Calculated properties

Calculations on Pb4SSeTe2 [Pmm2, no. 25] with r2SCAN meta-GGA yield a volume of 31.5 Å³/atom.
With DFT-LDA, we obtain for CsInSeTe [Pmm2, no. 25] a volume of 40.6 Å³/atom.
With GGA-PBEsol, we obtain for the magnesium zinc oxide MgZnO2 [Pm, no. 6] a volume of 11.8 Å³/atom.
Calculations on ZrReSi [P-62m] (at 3 GPa) with GGA-PBEsol yield a volume of 15.6 Å³/atom.